Calculated properties

compound  space group  method  result
V4MoPt5  P4/mmm  r2SCAN  nearest-neighbour Mo–Mo distance 2.71 Å; nearest-neighbour Pt–Pt distance 2.71 Å; nearest-neighbour V–V distance 2.71 Å
V3Sb2  C2/m  r2SCAN  C44 77.2 GPa; C55 64.6 GPa; C66 64.9 GPa; C15 9.7 GPa; C25 -4.8 GPa; C35 9.5 GPa